Crystal, Symmetry, Method, Result
SiSTe, "R3̄m, No. 166", vdW-DF-cx, density of states within about 0.2 eV of the Fermi level 0.330 states/eV per atom
Ti-Mo-Ni compound Ti₂MoNi, "Fm3̄m, No. 225", SCAN, density of states within about 0.2 eV of the Fermi level 0.473 states/eV per atom; mean Fermi velocity 3.410 10⁵ m/s